When the reaction AlH(N(CH3)2)2* → AlH(N(CH3)2)* + N(CH3)2* on Al/Sc-terminated Al3Sc(111) is calculated with rev-vdW-DF2 (remark: this method puts whole depositions too far uphill), the Δ_rE for separately adsorbed species is 0.18 eV.
We ran PBE0-D3(BJ)//ωB97X-D3(BJ) on the gas-phase ion-pair formation e⁻ + WO(OH) → W(OH)⁺ + O⁻ + e⁻ (remark: not checked against measurements) and found that its E_th (thermochemical, 0 K) is 13.51 eV.